Simulation summary

Within r²SCAN+rVV10, monoclinic KNaYCl₅ in No. 15 is found to have an E_f of -2.4 eV atom⁻¹.